First-principles data

HSE06 run on Ga4AlP4Sb (#44) finished: calculated E_g = 1.40 eV
PBEsol+DMFT run on Ti4NbV3Si4 (#121) finished: calculated E_g = 0.00 eV
DSH run on Ga2Al4PNAs4 (#8) finished: calculated E_g = 1.15 eV
HSE06 run on WC-type molybdenum mononitride, +2.25% shear strain between [1-100] and [11-20] finished: calculated E_g = 0.00 eV; vs lab value: unstrained MoN (phase not stated): band gap 0 eV (a metal, no gap)